Simulation summary

DFT (r2SCAN) predicts that Ga2MoV3C2 (P3m1) has a per-atom electron population of the occupied V(3d) states of 3.9, an E_F-referenced center of mass of the occupied V 3d partial DOS of -2.66 eV, a per-atom electron population of the occupied Mo(4d) states of 5.2, an E_F-referenced center of mass of the occupied Mo 4d partial DOS of -3.60 eV, a per-atom electron population of the occupied Ga(4s) states of 1.1 and an E_F-referenced center of mass of the occupied Ga 4s partial DOS of -6.71 eV.